Calculations on an O atom (neighbours Zn at 1.88 Å (which has 3 O), Zn at 1.95 Å (4 O), Zn at 1.99 Å (4 O), Zn at 2.00 Å (4 O); 3.8 Å from the defect) at an O vacancy holding one H (charge -1; as H on metal; the missing O was bonded to 3 In and 1 Zn; nearest metals In at 1.7 Å, Zn at 2.0 Å, Zn at 2.2 Å, Zn at 2.7 Å and Zn at 3.0 Å) in amorphous In-Zn-O with In:Zn = 1:3 with HSE06 on r2SCAN geometries (remark: such values missed their lab check; a learned potential made the glass; it may ionize in a larger cell; metals trap two of the electrons, and in HSE06 such forms are almost never as stable as charge +1) yield a ¹⁷O C_Q of 3.44 MHz and a η (EFG) of 0.13.
Calculations on the gas-phase reaction Mo(MeCp)(CO)(NO) + SiH3OH → MoH(OSiH3)(MeCp)(CO)(NO) (second reactant: a molecular model of a lone silanol, in its smallest model; surface modeled: silica) with transition-state theory with Eckart tunneling on PW6B95-D3(BJ)//ωB97X-D3(BJ) (remark: not checked against measurements; overstated, as the saddle lies below the reactants) yield a common logarithm of the high-pressure limiting rate coefficient in cm³ molecule⁻¹ s⁻¹ at 100 °C of -13.3, a common logarithm of the high-pressure limiting rate coefficient in cm³ molecule⁻¹ s⁻¹ at 200 °C of -13.8, a common logarithm of the high-pressure limiting rate coefficient in cm³ molecule⁻¹ s⁻¹ at 300 °C of -14.0 and a common logarithm of the high-pressure limiting rate coefficient in cm³ molecule⁻¹ s⁻¹ at 400 °C of -14.2.
Calculations on a vanadium interstitial defect in diamond (C) (ground-state configuration along the migration path) with PBEsol (remark: a rival form or path lies close; the same calculation in r2SCAN missed its lab check) yield a relaxation volume ΔV_rel of the 0 charge state of 18.5 Å³.
Calculations on an O atom (bonded to 3 Ga; 3.21 Å from the defect) at interstitial H (charge -1; as a hydroxyl; nearest metals Ga at 2.5 Å, Ga at 2.5 Å, Ga at 2.8 Å, Ga at 3.0 Å and Ga at 3.0 Å) in amorphous Ga2O3 with r2SCAN (remark: not checked against measurements; a learned potential made the glass; metals trap two of the electrons, and in HSE06 such forms are almost never as stable as charge +1; includes a lasting rearrangement of the glass; without the cell's charged background, about 0.2 eV higher per unit of positive charge; with the core hole its sign may differ) yield a ΔEB(O 1s, initial state) with respect to the pristine-film O average of 0.39 eV and an initial-state contribution to the O 1s binding energy shift, referenced to the same atom with no defect present of 0.23 eV.
With a collision-limit estimate on ωB97M(2)//PBE0-D3(BJ), we obtain for the gas-phase reaction BiMe2Cl → BiMe2 + Cl (remark: not checked against measurements) a log10 of the upper-bound first-order rate constant (s⁻¹) in the high-pressure limit at 200 °C of -19.7, a log10 of the upper-bound first-order rate constant (s⁻¹) in the high-pressure limit at 300 °C of -13.4 and a log10 of the upper-bound first-order rate constant (s⁻¹) in the high-pressure limit at 400 °C of -9.0.
Calculations on a Co atom (in C6H5CoO; bonded to 6 C, and to 3 W of the surface) of reacted CoCp(CO)2 (split into C6H5CoO (on W) and CO (on W)) on pristine tungsten (110) substrate (surface coverage 0.88 nm⁻²) with r2SCAN on r2SCAN+rVV10 geometries (remark: other products may be lower) yield a Co Bader charge (ground state) of 0.17 e, a q_Bader(Co) with the core hole (hole charge included) of 0.12 e and a Bader electron gain ΔN of the adsorbate in response to core ionization (overestimates the transferred charge) of 0.99.
With PBEsol ΔSCF on r2SCAN+rVV10 geometries, we obtain for a Sn atom (in C4H12N2Sn; bonded to 2 N, and to O of the surface) of the adsorbed product of the step O-Sn(NMe2)3* + H → O-Sn(NMe2)2* + HNMe2 (earlier: Sn(NMe2)4 binds at O-H and loses NMe2 as HNMe2) on α-cristobalite SiO2(101) surface with 4.9 single silanol groups per nm² (surface coverage 0.61 nm⁻²) (remark: its lab check passed, but had no case like this; its calibration, in a metal, may not carry over; the product may have lower forms) a Sn 3d5/2 core-level binding energy (CLBE, from the surface's pre-adsorption vacuum level, aligned to one measured peak) of 491.78 eV.
Calculations on the etch step (*Si)2SiCl2 + HCl(g) → (*Si)SiCl3 + *SiH (HCl breaking the Si-Si back bond; once the site has reacted with 1 Cl2) on Si(100)-(2×1), with one Cl on each dimer atom (1.18 nm² cell) with transition-state theory on HSE06-D3(BJ)//r2SCAN+rVV10 with a ωB97M-V cluster correction (remark: r2SCAN+rVV10 missed its lab check on barriers; includes the strain of a crowded layer) yield a log10 of the rate of passing over the activation barrier in s⁻¹ per available site, gas reactant at 1 Torr, 25 °C of -25.4, a log10 of the rate of passing over the activation barrier in s⁻¹ per available site, gas reactant at 1 Torr, 250 °C of -13.4, a log10 of the rate of passing over the activation barrier in s⁻¹ per available site, gas reactant at 1 Torr, 600 °C of -6.9, a log10 of the kinetic constant in s⁻¹ for the adsorbed molecule passing over the barrier at 25 °C of -19.1 and a log10 of the kinetic constant in s⁻¹ for the adsorbed molecule passing over the barrier at 250 °C of -6.3.
With r2SCAN+rVV10 on rescaled PBEsol geometries, we obtain for adsorbed H* on the (0001) facet of Ru (No. 194) ((01-19) vicinal, no reconstruction, terraces averaging 10.5 Å in width separated by alternating A- and B-type steps, for the close-packed A-step with a square microfacet, coverage of one H per 8.1 Å of step) (remark: not checked against measurements; the binding is too near zero to tell its sign) a step-edge binding energy Eb (most favourable terrace site to most favourable step site, positive for attraction to the step) of 0.01 eV, a change in step energy per unit length on moving H from the terrace to the step of -1 meV/Å, a log₁₀ of the step/terrace Boltzmann population ratio per site at 25 °C (lowest-energy site of each, dilute limit) of 0.1, a log₁₀ of the step/terrace Boltzmann population ratio per site at 200 °C (lowest-energy site of each, dilute limit) of 0.1 and a log₁₀ of the step/terrace Boltzmann population ratio per site at 400 °C (lowest-energy site of each, dilute limit) of 0.1.
With DD-PBE0, we obtain for hydrogen interstitial (H_i) in amorphous Ga-Zn oxide with Ga:Zn = 1:1 (site mean, EF set to the CBM, μ = ½E(H2)) (remark: a learned potential made the glass; not checked against measurements) an E^f (q = +1) of 0.41 eV and a formation energy E_form at net charge -1, using only hydride-type structures at net charge -1 of 0.05 eV.
Calculations on V_O in the m-HfO2(010)/W(110) stack (two W(110) electrodes, O excess of 5.6 nm⁻²) (N = 9.4×10¹³ cm⁻², 1.9 Å from the electrode's outermost plane at interface 2, site with 2 Hf and 1 W bonds) with r2SCAN (remark: one site in one model) yield a defect-to-electrode electron transfer (Bader charge analysis) of 0.83 and a smallest tungsten–hafnium distance spanning the vacancy of 3.22 Å.
Calculations on the Nb + Te system (two neutral atoms in free space) (lowest-lying state found, measured from the free-atom dissociation limit) with scalar-relativistic PBE0 (remark: not checked against measurements) yield a pair potential V(r) at r = 1.4 Å of 52.61 eV, a pair potential V(r) at r = 1.5 Å of 34.58 eV, a pair potential V(r) at r = 1.6 Å of 22.00 eV, a pair potential V(r) at r = 1.8 Å of 7.078 eV, a pair potential V(r) at r = 2 Å of 0.159 eV and a pair potential V(r) at r = 2.2 Å of -2.761 eV.
Calculations on an O atom (in CO; bonded to C) of the adsorbed product of the step Mo(CO)6 → Mo(CO)5* + CO* on bare Al(111) (coverage 0.91 per nm²) with RPBE ΔSCF on r2SCAN+rVV10 geometries (remark: not checked against measurements; the product may have lower forms) yield an O 1s binding energy plus the adsorbate-free surface's work function, minus the 1s binding energy of O bonded to C in gaseous hexacarbonylmolybdenum of -3.02 eV.
With rev-vdW-DF2//r2SCAN+rVV10, we obtain for the reaction O-H* + PH3 → O-PH2* + H2 on amorphous HfO2 with 6.7 OH per 100 Å² of surface (lateral cell area: 1.19 nm²) (remark: r2SCAN+rVV10 missed its lab check on barriers; a lower path may exist; one patch of a glass that a learned potential made) an activation barrier from the adsorbed state of 2.38 eV and a TS energy relative to separated reactants of 1.88 eV.
With r2SCAN-D4/SMD//B3LYP-D4, we obtain for HF-induced splitting of GeCl(OH)2-OGeH3 (GeO2 model cluster) at its Ge–O bond with H3O⁺ as co-reactant under aqueous conditions (1 M pre-complexed etchant, +3 explicit H2O, associative route) (remark: this method missed its lab check; in ωB97M-V/SMD it lies below a neighboring minimum, so is no barrier from that side) a ΔG of TS2 vs. separated reactants (H transfer, 25 °C) of 10.3 kJ/mol.
With r2SCAN, we obtain for a Ga atom (bonded to 4 O; 3.38 Å from the defect) at an O vacancy holding one H (charge +1; as H on metal; the missing O was bonded to 2 In and 1 Ga; nearest metals Ga at 1.9 Å, In at 2.3 Å, In at 2.6 Å, Zn at 2.8 Å and In at 3.1 Å) in amorphous InGaZnO4 (cooled at 270 K/ps) (remark: not checked against measurements; a learned potential made the glass; without the cell's charged background, about 0.2 eV higher per unit of positive charge; with the core hole its sign may differ) a ΔEB(Ga 1s, initial state) with respect to the pristine-film Ga average of 0.10 eV and an initial-state contribution to the Ga 1s binding energy shift, referenced to the same atom with no defect present of 0.06 eV.
With transition-state theory on r2SCAN+rVV10, we obtain for MoOCl4 adsorbed on a full inhibitor layer of aniline (bound by aniline → C6H6N* + ½ H2; 2.6 per nm²) on clean (110) surface of molybdenum (lateral cell area: 1.54 nm²) (remark: not checked against measurements; each molecule is taken to wait as the bound ion; the adsorbed precursor is ionized, so this holds only at about one per cell; with estimated vibrations) an Arrhenius desorption activation energy of the intact molecule at 400 °C of 2.52 eV, a log10(A_des / s⁻¹) for molecular desorption at 400 °C of 16.6, a log10 of the molecular desorption rate constant in s⁻¹ at 250 °C of -7.7, a log10 of the molecular desorption rate constant in s⁻¹ at 400 °C of -2.3 and a log10 of the molecular desorption rate constant in s⁻¹ at 550 °C of 1.1.
Calculations on gas-phase ligand exchange between SiH2Cl2 and Al(CH3)3 to form SiHCl2CH3 and AlH(CH3)2 with transition-state theory with Eckart tunneling on PW6B95-D3(BJ)//ωB97X-D3(BJ) (remark: not checked against measurements) yield a common logarithm of the high-pressure limiting rate coefficient in cm³ molecule⁻¹ s⁻¹ at 100 °C of -23.5, a common logarithm of the high-pressure limiting rate coefficient in cm³ molecule⁻¹ s⁻¹ at 200 °C of -21.7, a common logarithm of the high-pressure limiting rate coefficient in cm³ molecule⁻¹ s⁻¹ at 300 °C of -20.5 and a common logarithm of the high-pressure limiting rate coefficient in cm³ molecule⁻¹ s⁻¹ at 400 °C of -19.7.
With r2SCAN+rVV10, we obtain for the band of the symmetric C-H stretch of CH3 bonded to Si (2 modes per cell) at the reacting site after the step O-H* + SiMe2(NMe2)2 → O-SiMe2(NMe2)* + HNMe2 on hydroxylated α-Al2O3(0001) surface with 15.3 bridging OH groups per nm² (lateral cell size 1.4 nm²) (remark: such values missed their lab check in r2SCAN+rVV10; the product may have lower forms) an intensity-weighted mean harmonic frequency of 3005 1/cm, a Morse estimate of the anharmonic vibrational wave number of 2877 1/cm and a harmonic vibrational frequency upon H-to-D isotopic substitution of 2159 1/cm.
Calculations on gaseous Rh(acac)2 (name: bis(acetylacetonato)rhodium) with B2GP-PLYP-D3(BJ)//ωB97X-D3(BJ) (remark: not checked against measurements; a ground state's spin is unsure) yield an AIE of 7.35 eV.
Calculations on the gas-phase dissociation HSCH2CH2SH⁺ → HSCH2CH2S + H⁺ (parent molecule: 1,2-ethanedithiol) with ωB97M-V//ωB97X-D3(BJ) (remark: not checked against measurements) yield a dissociation energy at 0 K of 8.59 eV.
Calculations on a Si dangling bond with back-bonds to two Si and one Ge near the interface between the HfO2/SiO2 bilayer and Si0.75Ge0.25(001) pseudomorphic to Si (0.4 Å into the Si0.75Ge0.25 from interface 1, the upper (001) face of Si0.75Ge0.25 against SiO2, total charge 0, reaction: Si-H → H in one of that atom's back bonds) with HISS + transition-state theory with a kT/h prefactor (remark: one path at one site in one model; the same calculation in HSE06 missed its lab check) yield a base-10 logarithm of the zero-point-corrected forward rate in s⁻¹ at 125 °C of -10.0, a base-10 logarithm of the zero-point-corrected forward rate in s⁻¹ at 400 °C of -0.4, a log10 kr (s⁻¹, ZPE-corrected, T = 125 °C) of 8.9 and a log10 kr (s⁻¹, ZPE-corrected, T = 400 °C) of 10.8.
Calculations on an O vacancy in amorphous In-Ga-Zn oxide (In:Ga:Zn = 10:1:1) (177-atom sample no. 6) with DD-PBE0 + transition-state theory with r2SCAN prefactors (remark: a learned potential made the glass; not checked against measurements; corrected for the glass's own relaxation) yield a log₁₀ Dq (cm² s⁻¹), q = +2, at 100 °C of -14.8, a log₁₀ Dq (cm² s⁻¹), q = +2, at 200 °C of -11.8, a log₁₀ Dq (cm² s⁻¹), q = +2, at 300 °C of -9.8 and a log₁₀ Dq (cm² s⁻¹), q = +2, at 400 °C of -8.5.
Calculations on LiPtIn2 (No. 225) (r²SCAN geometry) with HSE06 yield a G/A (ballistic) across (001) of 0.628 ×10¹⁵ S/m², a G/A (ballistic) across (110) of 0.611 ×10¹⁵ S/m² and a G/A (ballistic) across (111) of 0.642 ×10¹⁵ S/m².
With r2SCAN + a Boltzmann size-effect model, we obtain for TaPd2 (No. 71) (monocrystalline with (100) top facet, current flow in the plane of that facet and normal to [010], zero surface specularity) (remark: not checked against measurements; its bulk resistivity comes from a calculation that missed its lab check) a resistivity at 295 K for a film thickness of 5 nm of 44.7 μΩ cm, a resistivity at 295 K for a film thickness of 10 nm of 38.3 μΩ cm and a resistivity at 295 K for a film thickness of 20 nm of 34.4 μΩ cm.
With unimolecular rate theory on r2SCAN-D4//PBE0-D3(BJ), we obtain for gaseous SiCl2(CH3)2 (10 Pa in 100 Pa N2) (remark: the same calculation in ωB97M-V missed its lab check on main-group rates; faster routes may be missing) a base-10 logarithm of the total one-step unimolecular dissociation rate in s⁻¹ at 100 °C of -29.2, a base-10 logarithm of the total one-step unimolecular dissociation rate in s⁻¹ at 200 °C of -20.0, a base-10 logarithm of the total one-step unimolecular dissociation rate in s⁻¹ at 300 °C of -13.7, a base-10 logarithm of the total one-step unimolecular dissociation rate in s⁻¹ at 400 °C of -9.0 and a temperature where the summed rate of all one-step unimolecular decomposition channels equals 0.01 s⁻¹ of 630 °C.
With ωB97M-V//ωB97X-D3(BJ), we obtain for the gas-phase dissociative ionization e⁻ + MeNHNH2 → NHMe + NH2⁺ + 2 e⁻ (parent molecule: methylhydrazine) a thermodynamic threshold (T = 0 K) of 13.82 eV.
Calculations on the gas-phase reaction Cu(dmap)2 → Cu(CH3N(CH2)CH2CH(CH3)O) + Hdmap (Hdmap: 1-dimethylamino-2-propanol, dmap: 1-dimethylamino-2-propoxide) with optB88-vdW//PBE0-D3(BJ) (remark: not checked against measurements) yield a ΔrH(298 K) of 187.0 kJ/mol.
Calculations on titanium interstitial in amorphous Cu50Ta50 (largest interstitial voids as initial sites, relaxed, arithmetic mean over sites) with r2SCAN (remark: not checked against measurements; a learned potential made the glass) yield an incorporation energy with respect to bulk Ti of 0.42 eV.
Calculations on Ba-doped polar orthorhombic ZrO2 (Pca2₁) with Ba on 3.12% of cation sites and charge-compensating vacancies on 1.56% of O sites ((111) thin film under +1% biaxial strain, one quasirandom Zr31BaO63 supercell) with LDA (remark: not checked against measurements) yield a unit-cell edge length a of 5.254 Å, a unit-cell parameter b of 5.038 Å and a cell parameter c of 5.069 Å.
With r2SCAN, we obtain for an iridium interstitial defect (Ir_i) in 4H-SiC (spin magnetic moments of 1 and 0 μB in charge states +2 and +1, respectively, metastable in charge state +2) (remark: one charge is never the lowest (negative U); such values missed their lab check) a structural relaxation energy of the q = +2 state from the atomic positions of the q = +1 state of 0.34 eV, a Huang–Rhys factor S for relaxation in charge state +2 from the geometry of charge state +1 of 9.4, a 1D effective phonon energy ħΩ, charge +2, +2/+1 CCD of 29 meV, a structural relaxation energy of the q = +1 state from the atomic positions of the q = +2 state of 0.40 eV, a Huang–Rhys factor S for relaxation in charge state +1 from the geometry of charge state +2 of 10 and a 1D effective phonon energy ħΩ, charge +1, +2/+1 CCD of 34 meV.
With ωB97M-V//ωB97X-D3(BJ), we obtain for gaseous P(OH)2⁻ (triplet, in loosely held pieces, anion of: dihydroxophosphorus) (remark: a ground state's spin is unsure) a singlet–triplet splitting ΔEST (singlet minus triplet, no ZPE) of 0.06 eV.